Computed values

Compound, Space group, Method, Density of states within about 0.4 eV of the Fermi level [states/eV per atom]
titanium trialuminide (TiAl3), I4/mmm, mBEEF, 0.366